First-principles data

Task: estimate the HSE06 on r2SCAN geometries result for an O atom (bonded to 3 In; 3.15 Å from the defect) at interstitial H (charge -1; as H on metal; nearest metals In at 1.9 Å, In at 2.8 Å, In at 2.8 Å, In at 3.1 Å and In at 3.5 Å) in am-In₂O₃ (remark: such values missed their lab check; a learned potential made the glass; usually not the lowest form at this charge; the sign means little, as η is near 1).
Answer: electric quadrupole coupling constant C_Q of the O-17 nucleus 3.89 MHz